Calculated properties

Rb$_2$NaCrF$_5$ (space group P4/mmm, No. 123); r2SCAN+U+rVV10; net spin moment 0.00 μB per atom
Ca$_2$AsH (space group R$\bar{3}$m, No. 166); DFT (PBE); net spin moment 0.00 μB per atom
KCrSnS$_4$ (space group P2$_1$/m, No. 11); r2SCAN+rVV10; net spin moment 0.00 μB per atom
GdRhAl (space group Pnma); DFT (r2SCAN) (remark: the magnetic order is undecided); net spin moment 0.00 μB per atom